Simulation summary

Compound, Space group, Case, Theory, Remark, Result
a-GaZnO (Ga:Zn = 1:2), -, "O atom (bonded to 1 Ga and 3 Zn; 3.21 Å from the defect) at interstitial H (charge +1; as a hydroxyl; nearest metals Zn at 2.2 Å, Ga at 2.5 Å, Zn at 2.5 Å, Zn at 2.9 Å and Ga at 3.0 Å)", r²SCAN, such values missed their lab check; a learned potential made the glass, oxygen-17 quadrupolar coupling C_Q -3.43 MHz; η_Q 0.55
C1 Hf1, Fm-3m, "(111)-oriented surface, 16.1 Å slab, with a stepped cut in a cell of 6.56 × 6.56 Å at 60°, on one of the slab's two faces, for the Hf atom 1.81 Å below the outermost atom", r²SCAN, r2SCAN probably overstates the clean faces' magnetism; may depend on the slab's thickness, Bader charge 1.70 e; shortest Hf-C interatomic distance 2.168 Å; atomic moment μ_at 0.26 μ_B
reactant-complex minimum on the gas-phase potential energy surface for the protolysis TaI5 + (CH3)3CNH2 → Ta((CH3)3CNH)I4 + HI, -, singlet, ωB97X-D3(BJ), -, S − S(separated reactants) at 298 K and 1 bar -187.9 J/(mol K); Hirshfeld charge of the first reactant fragment -0.18 e
reaction SiH3CH3* → SiH2CH3* + H* on Si-terminated PtSi(011) (axes b < a < c) precovered with 3.8 CH2CHCH2 per nm², -, 1.58 nm² cell, r2SCAN+rVV10//rev-vdW-DF2, the same calculation in rev-vdW-DF2 missed its lab check on clean surfaces' barriers, "transition-state energy relative to the adsorbed reactant 0.91 eV; reverse reaction barrier with respect to separately adsorbed products 1.36 eV; E_TS relative to the gas-phase reactant 0.52 eV; coverage-induced shift of the transition-state energy from its clean-surface value, both relative to the gas phase 0.62 eV"
α-cristobalite SiO2(101) surface with 4.9 single silanol groups per nm², -, "band of the bend of OH bonded to Si (mixed with the bend of OH bonded to Ge; the higher in wavenumber of 2 such; one mode per cell) at the reacting site before the step Ge-O-H* + HfCl4 → Ge-O-HfCl3* + HCl (earlier: GeCl4 binds at O-H and loses Cl as HCl, then H2O replaces the grafted group's Cl with OH, releasing HCl (three times)), 1.6 nm² cell", GGA-PBEsol, "not checked against measurements; rough, from few k-points", IR intensity per cell summed over both in-plane directions 2.1 km/mol
"Zn adatom on clean wz-ZnO(10-10), single-adatom limit", -, -, r2SCAN+rVV10, this method missed its lab check on metal adatoms, adsorption energy referenced to the isolated gas-phase atom (negative if bound) -1.090 eV
"intermediate of the Cd(OH)(H2O)2-SeH + HCl reaction (CdSe cluster model, Cd–Se cleavage, in water)", -, "3 further explicit waters, etchant at 1 mol/L, its parts already together, a path on which the metal first binds the new group; at this point: with the bond whole and a new group other than water on the metal", ωB97M-V/SMD//B3LYP-D4, -, WBI of the Cd–Se bond to the leaving group 0.41; intrinsic atomic orbital partial charge on the central cadmium atom 1.41 e; leaving-selenium IAO charge -0.72 e; Wiberg bond order of the new Cd–Cl bond 0.24
reaction dmap* → CH3CHCH2N(CH3)CH3* + O* on Al-terminated Ni2Al3(10-11), -, dmap: 1-dimethylamino-2-propoxide, r2SCAN+rVV10//rev-vdW-DF2, not checked against measurements, "reaction energy relative to isolated adsorbed species, without coadsorbate interactions -1.72 eV"
monoclinic HfO2, -, "Br replacing O, charge +2, spin 1/2, on the O site with 3 Hf at a mean 2.08 Å, about C1 symmetry, nucleus: Br with 2 O at 2.34 to 2.55 Å and 4 Hf at 2.52 to 3.00 Å, part of the defect, 2.34 Å from the atom with the most spin", DD-PBE0 on HSE06 geometries, this charge is never the stable one, ⁷⁹Br quadrupole coupling χ = eQV_zz/h 235 MHz; site spin magnetisation (Voronoi-cell integration) 0.293 electrons
"a-SiOₓ (x = 1.5, Si44O66 model)", -, "one Ar atom, at one cell's bottleneck, in a ring of 10 Si and 9 O atoms, centred 2.53 Å from the nearest atom of the undisturbed glass, closest contact Ar to O 2.73 Å, at the transition state", r2SCAN+rVV10, the glass is a bond-switching model, harmonic wavenumber ν̃ of the highest-frequency guest mode in a rigid glass matrix 160 1/cm; 2nd highest harmonic eigenfrequency of the guest with the glass immobilised 150 1/cm
aq. reaction producing HCl + GeH3(OH) from HOCl + GeH4, -, "undissociated molecules at 1 mol/L in pure water, no explicit solvent", ωB97M-V/SMD//B3LYP-D4, checked against only a few measurements, ΔG_rxn at 25 °C -271.1 kJ mol⁻¹; electronic energy change of the reaction -277.3 kJ mol⁻¹
amorphous In-Ga-Zn oxide (In:Ga:Zn = 10:1:1), -, "Zn atom (bonded to 4 O; 3.59 Å from the defect) at an O vacancy holding one H (charge -1; as H on metal; the missing O was bonded to 2 In and 1 Ga; nearest metals In at 1.6 Å, In at 2.1 Å, Ga at 2.4 Å, Zn at 3.6 Å and In at 3.9 Å)", r²SCAN, "such values missed their lab check; a learned potential made the glass; it may ionize in a larger cell; metals trap two of the electrons, and in HSE06 such forms are almost never as stable as charge +1", electric quadrupole interaction constant C_Q(⁶⁷Zn) -26.4 MHz; η_Q 0.63
Mo1 S2, -, "S PKA, 2H polytype, bonded to 3 Mo, 150-atom cell at 0 K, at r2SCAN+rVV10's lattice, kicked about 3° off [0001], 47° from pointing at a bonded neighbour, on a line that passes 0.2 Å from the S atom 3.1 Å ahead", r2SCAN molecular dynamics, -, max. KE of any other atom (E_PKA = 6.91 eV) 0.9 eV; max. KE of any other atom (E_PKA = 11.9 eV) 1.5 eV; max. KE of any other atom (E_PKA = 17.2 eV) 2.3 eV; max. KE of any other atom (E_PKA = 20.6 eV) 4.9 eV; max. KE of any other atom (E_PKA = 24.8 eV) 8.7 eV; max. KE of any other atom (E_PKA = 29.7 eV) 14.0 eV
freestanding rutile-type GeO2 (P42/mnm) nanosheet with (100) faces and a thickness of 6 cation layers, -, "2×2 cell, with 5 H2O taken up on each face per 51 Å² cell", r2SCAN+rVV10, not checked against measurements, mean surface M–(μ_3-O) bond distance 1.89 Å; mean QTAIM charge of surface O with 3 nearest-neighbour cations -1.30 e; average bond length of surface OH bonded to 1 metal atom 1.85 Å; mean Bader charge q_B of surface OH ligands bound to 1 metal centre -0.65 e; ⟨M–OH⟩ bond length for surface OH shared by 2 metal centers 1.90 Å; mean Bader charge of surface μ_2-OH -0.63 e
sapphire (Al2O3), -, "Ca replacing Al paired with La replacing Al, charge 0, spin 1/2, about C1 symmetry", HSE, -, total spin population on the Al atoms -0.01 electrons; total spin population on the Ca atoms 0.00 electrons; total spin population on the La atoms 0.03 electrons; total spin population on the O atoms 0.98 electrons
bare hexagonal La2O3(0001), -, "ordered monolayer of the phosphonic acid C8H19O3P (R-PO(OH)2 → RPO3H* + H*, R = octyl, H* on a surface anion), 2.99 molecules per nm², 2 per cell", rev-vdW-DF2, "this kind of calculation missed its lab check; such tilts were far too large; protons moved, so the layer isn't quite the equation's product; includes a rearrangement of the surface", average tilt of the tails away from the perpendicular to the surface 58 °
a-InGaO (In:Ga = 1:5), -, "O atom (bonded to 2 In and 2 Ga at 1.88 to 2.65 Å), defect-free, quenched sample 5", LAK on r2SCAN geometries, such values missed their lab check; a learned potential made the glass, oxygen-17 quadrupolar coupling C_Q 2.25 MHz
Al7 B1 N8, Cm, "Co replacing Al, an ordered alloy, on the 4b site with 4 N neighbours at a mean 1.90 Å", r2SCAN with HSE06 band edges, less sure for a partly filled d or f shell; the host's gap may be too narrow; this method missed its lab check, (2+/0) thermodynamic transition level above the valence band edge 1.14 eV; (2+/0) thermodynamic transition level below the conduction band edge 3.95 eV; acceptor ionization energy (0/-) 2.35 eV; (0/-) thermodynamic transition level below the conduction band edge 2.74 eV; (-/2-) thermodynamic transition level above the valence band edge 4.54 eV; (-/2-) thermodynamic transition level below the conduction band edge 0.55 eV
H-covered AlN(0001) surface, -, "reaction N2H4(g) + H* → N2H3* + H2(g) (exchange with a surface group; the molecule's H atom bonds to the surface group's H atom, and the rest of the molecule stays on the surface) at a surface Al atom, H on three top atoms in four, 1.00 nm² cell", transition-state theory on RPBE//r2SCAN+rVV10, not checked against measurements, lg(k/s⁻¹) for passage over the barrier from the adsorbed state at 1100 °C 11.6; lg(k/s⁻¹) for passage over the barrier from the adsorbed state at 1350 °C 11.8; lg(k/s⁻¹) for passage over the barrier from the adsorbed state at 1600 °C 12.0
α-Si3N4, -, "C replacing Si, on the 6c site with 4 N neighbours at a mean 1.74 Å", r²SCAN, -, number of singly occupied orbitals in the +1 charge state 1
InGaZnO4, P2/m, "Li on Zn's site next to interstitial F, with its cations ordered, net spin 3 μB at charge +1 and 2 μB at charge 0, in a metastable form at charge 0", HISS, the same atoms are lower as another defect; such values missed their lab check, vertical emission energy for radiative capture of an electron by the defect in charge state +1 1.72 eV; vertical photoionisation energy for hole release from charge state +1 2.33 eV
amorphous In-Ga-Zn oxide (In:Ga:Zn = 1:3:2), -, "O atom (bonded to 2 Ga and 1 Zn; 2.83 Å from the defect) at an O vacancy holding two H (charge +2; as one H on metal and a hydroxyl; the missing O was bonded to 1 Ga and 3 Zn; nearest metals Zn at 1.8 Å, Zn at 1.9 Å, Ga at 2.2 Å, Zn at 2.9 Å and Ga at 3.3 Å)", r²SCAN, such values missed their lab check; a learned potential made the glass, oxygen-17 quadrupolar coupling C_Q 5.67 MHz; η_Q 0.58
the gas-phase oxidative addition IrCp + CH3OH → IrH(CH3O)Cp, -, -, r2SCAN-D4//ωB97X-D3(BJ), the same calculation in ωB97M-V missed its lab check on activation energies; strong spin-orbit coupling is left out, activation enthalpy at 298 K relative to the separated reactants on the singlet surface -86.6 kJ mol⁻¹
added Ni atom in a-TiSi2O6, -, "charge +2, Fermi level at mid-gap, mean over cells' lowest sites", r2SCAN+rVV10 on r2SCAN geometries, not checked against measurements; a learned potential made the glass; the glass settled further in some cells, dissolution energy relative to bulk Ni 0.32 eV; solution energy (atomic Ni reference) -4.52 eV